First-principles data

| compound | space group | case | functional | mean outward shift of the defect site's first shell of neighbours [Å] | largest shift of a host atom [Å] |
|---|---|---|---|---|---|
| GeSb2Te4 | Pbam | neutral Sb-on-Ge antisite, 28-atom cell | r²SCAN+rVV10 | 0.091 | 0.150 |
| Rb2SeCl6 | Fm-3m | neutral Cl-on-Se antisite, 36-atom cell | DFT (r2SCAN) | 0.057 | 0.395 |